Computed values

According to DFT (PBEsol), the (110) surface plane of SrCaSbI (space group P4/mmm, No. 123) (9.9 Å thick layer) has an average nearest-neighbour interatomic distance of 3.164 Å, a height difference between the highest and lowest nuclei in the film of 6.822 Å and a shortest nearest-neighbor distance of 3.163 Å.

At the DFT (PBEsol) level, substitutional cadmium on the indium site (Cd_In) (site 3 of 5) in La₃In₈Pb (space group Pmmm, No. 47) (with 12.5% cadmium) (remark: doubtful) shows an electronic density of states near the Fermi level (within about 0.4 eV) of 0.467 states/eV per atom.